orthorhombic YGa2AlN4 (space group Pmm2, #25), neutral Y-on-Ga antisite defect (Y_Ga), 32-atom cell, from the pure elements; r2SCAN+D3(BJ)-ATM; defect formation energy: -1.65 eV
orthorhombic ScRh4Ga3 (space group Pmmm, #47), neutral Sc-on-Rh antisite defect (Sc_Rh) (next to 6 Ga, 6 Rh and 2 Sc), 32-atom cell, from the pure elements; PET-OMAD-S (machine-learned potential); defect formation energy: 1.29 eV